Ga2Rh2ZrHfMg2 (P-4m2, no. 115), P-4m2-ordered, unlike-pair fraction 67% / r²SCAN+rVV10 (remark: doubtful: it includes the strain energy of another functional's geometry) / energy relative to the P-4m2 order with 100% unlike pairs: 50.45 meV/atom
Ti2Ru2CoCuAl2 (P-4m2), P-4m2 order with 33% unlike pairs / r²SCAN+rVV10 (remark: doubtful) / energy relative to the P-4m2 order with 100% unlike pairs: -27.89 meV/atom